DFT results

formula & space group & system & functional & remark & substitution energy [eV] \\
\hline
trigonal ordered MoVS$_{0.5}$Te$_{3.5}$ & P3m1, #156 & Ta$_\text{V}$ (6-fold site), substitution level 1/6 & r2SCAN+rVV10 & doubtful: it includes the strain energy of another functional's geometry & 0.05 \\
Mg$_{6}$LaSc & P4/mmm & W incorporated on the Sc sublattice, 1 of 4 replaced & r2SCAN+rVV10+SOC & doubtful: it includes the strain energy of another functional's geometry & 3.53 \\
RbTlI2 & R3m & Cd substituting for Tl, 1 in 7 & r2SCAN+rVV10 & - & 1.45 \\
monoclinic TiWHf$_2$O$_8$ & Pm, #6 & N$_\text{O}$ (site 6 of 8), substitution level 1/16 & GGA-PBEsol & - & 2.29 \\
Sc3S4 & P-1 & Cl substituting for S (4-fold site), 1 in 16 & HSE & - & 0.54 \\
cubic Ni$_3$Si & Pm-3m, #221 & Ti$_\text{Si}$, substitution level 1/8 & MACE-MPA-0 (machine-learned potential) & - & -0.01 \\
trigonal Mo$_2$C & P-31m, #162 & Re$_\text{Mo}$, substitution level 1/18 & GGA-PBEsol & - & 0.52 \\
Co2AlSi2 & P-3m1 & In substituting for Co, 1 in 12 & r2SCAN-L & doubtful: it includes the strain energy of another functional's geometry & 3.99 \\